Computed values

1. reaction Ru(dmbd)(CO)3* → Ru(dmbd)(CO)2* + CO* on Al-terminated RuAl(100) precovered with 4.3 C2H5 per nm², 1.61 nm² cell, dmbd: 2,3-dimethylbutadiene: rev-vdW-DF2 (remark: this method missed its lab check on clean surfaces' barriers; the saddle has no imaginary mode on a rigid slab) activation barrier from the adsorbed reactant 1.10 eV, energy of the transition state relative to the gas-phase reactant 0.54 eV